compound	space group	functional	calculated band gap [eV]
AlNF	C2/m	rVV10	0.95